DFT results

cubic Pb₄Po₃Te [Pm-3m]
functional: optB88-vdW
isotropic Poisson ratio (VRH): 0.262
polycrystalline P-wave velocity: 2.803 km s⁻¹
transverse acoustic velocity vT in polycrystalline form: 1.593 km s⁻¹
Debye characteristic temperature from elastic data: 158.7 K

cotunnite (PbCl2) [Pnma], +1.5% shear strain between [010] and [100]
functional: mTASK
directionally averaged hole effective mass (harmonic mean): 2.119 m_e